DFT results

LiYMn3O8 (Cm) | r²SCAN+U | density 4.50 g/cm³ | energy above competing phases 28 meV/atom
Li2TaO3 (#40) | DFT (r2SCAN) | density 7.31 g/cm³ | energy above competing phases 8 meV/atom | cohesive energy 5.93 eV/atom
Ti3Mo2C3N2 (R-3m) | DFT (r2SCAN) | formation energy -1.07 eV/atom
Ti2MoTe4 (C2/m) | DFT (r2SCAN) | bulk modulus 57 GPa